molybdenum phosphide [P-6m2, No. 187], unsupported 0.8-nm-thick nanosheet with (0001) faces, made, 5 atomic layers, Mo-terminated on both sides, ordered O adlayer of 5.5 atoms/nm² on the top surface, T = 300 K, transport along [11-20] | PBEsol on rescaled r2SCAN geometries (remark: not checked against measurements) | ballistic conductance per width: 6.24 G₀/nm | ballistic conductance per cross-sectional area: 0.612 ×10¹⁵ S/m² | ratio to the bulk's ballistic conductance per area: 0.975 | ratio to the bulk's conductivity (at the same constant relaxation time): 0.429